AlEt3 adsorbed on bare monoclinic HfO2(-111) (coverage 0.76 per nm², intact) was studied in RPBE-D3//r2SCAN+rVV10 (remark: not checked against measurements; counts from the monomer, though the vapour can be largely dimers), where its ΔE_ads (negative means binding) equals -2.16 eV.
H2* on Ru(0001) at an acac precoverage of 2.5 nm⁻² (1.59 nm² cell, acac: acetylacetonate) was studied in optB88-vdW//rev-vdW-DF2 (remark: the same calculation in rev-vdW-DF2 missed its lab check on clean surfaces), where its binding energy to the surface (negative if bound) equals -0.46 eV.
Within r2SCAN+rVV10, Te(tBu)2 adsorbed on bare Cu(111) (coverage 0.67 per nm², intact) (remark: this method missed its lab check) is found to have a ΔE_ads (negative means binding) of -1.66 eV.
HF on Ge(110) terminated by one H atom per surface Ge atom (coverage 0.74 per nm², intact) was studied in r2SCAN+rVV10 (remark: not checked against measurements), where its ΔE_ads (negative means binding) equals -0.16 eV.
MoCl4 adsorbed on the Mo(110) surface precovered with 10.7 × 10^14 NH/cm² (1.12 nm² cell) was studied in r2SCAN+rVV10//rev-vdW-DF2 (remark: the same calculation in rev-vdW-DF2 missed its lab check on clean surfaces; the layer rearranges into a higher form than its reference, and a lower one may exist; an adsorbed state may be short-lived), where its binding energy to the surface (negative if bound) equals -2.50 eV.
Within ωB97M-V//r2SCAN+rVV10, MeSH adsorbed on bare Cu2O(111) (coverage 0.81 per nm², intact) (remark: not checked against measurements) is found to have a ΔE_ads (negative means binding) of -1.63 eV.
ZrCl4 adsorbed on Si(111) with monolayer CH3 termination of the top Si atoms (coverage 0.87 per nm², intact) was studied in r2SCAN+rVV10 (remark: not checked against measurements), where its ΔE_ads (negative means binding) equals -0.39 eV.
SiMe3(NEt2) adsorbed on bare W(110) (coverage 0.88 per nm², intact) was studied in r2SCAN+rVV10 (remark: this method missed its lab check), where its ΔE_ads (negative means binding) equals -1.18 eV.
O2/a-SiO2 (dried surface, strained exposed Si, 1.4 free OH nm⁻²) (coverage 0.69 per nm², intact) was studied in rev-vdW-DF2//r2SCAN+rVV10 (remark: the same calculation in r2SCAN+rVV10 missed its lab check; one small patch, and a learned potential made the glass; the surface is metastable, as it has a lower form), where its ΔE_ads (negative means binding) equals -0.16 eV.
Within RPA@PBEsol//r2SCAN+rVV10, TiCl4/chlorinated rutile-TiO2(110) (Cl_t 2.6 nm⁻², Cl_br 2.6 nm⁻²) (coverage 0.87 per nm², intact) (remark: not checked against measurements; depends on the slab's thickness) is found to have a ΔE_ads (negative means binding) of -0.50 eV.
SiCl4-adsorbed hydroxylated bixbyite In2O3 (111) surface, 3.4 bridging OH groups/nm² (coverage 0.56 per nm², intact) was studied in HSE06-D3//r2SCAN+rVV10 (remark: not checked against measurements; partly dissociated, with a bond stretched by over 18%; at best metastable, as a reacted form is lower in r2SCAN+rVV10; a bond of the surface opens), where its ΔE_ads (negative means binding) equals -1.73 eV.
Within r2SCAN+rVV10//rev-vdW-DF2, the Si-terminated HfSi(210) slab with CH2NH adsorbed (bulk axes b < c < a) (remark: the same calculation in rev-vdW-DF2 missed its lab check) is found to have a binding energy to the surface (negative if bound) of -2.02 eV and a formation energy E_f with respect to gaseous CH4, NH3 and H2 of 0.67 eV.
Within RPBE-D3//r2SCAN+rVV10, benzaldehyde adsorbed on β-Si3N4(0001) with 6.0 F and 6.0 NH per nm² (coverage 0.67 per nm², intact) (remark: not checked against measurements) is found to have a ΔE_ads (negative means binding) of -0.55 eV.
Within optB88-vdW//rev-vdW-DF2, CH3NH2/TiN(100) with mixed N/Ti termination (remark: the same calculation in rev-vdW-DF2 missed its lab check) is found to have a binding energy to the surface (negative if bound) of -1.08 eV and a formation energy E_f with respect to gaseous CH4, NH3 and H2 of -0.05 eV.
Within optB88-vdW//rev-vdW-DF2, HN(CH3)2 adsorbed on the Al-terminated RuAl(100) surface (remark: the same calculation in rev-vdW-DF2 missed its lab check) is found to have a binding energy to the surface (negative if bound) of -1.18 eV and a formation energy E_f with respect to gaseous CH4, NH3 and H2 of 0.70 eV.
Si2Cl6-adsorbed hydroxylated m-ZrO2 (-111) surface, 4.5 bridging OH groups/nm² (coverage 0.75 per nm², intact) was studied in r2SCAN+rVV10 (remark: not checked against measurements; partly dissociated, with a bond stretched by over 18%; a bond of the surface opens), where its ΔE_ads (negative means binding) equals -2.53 eV.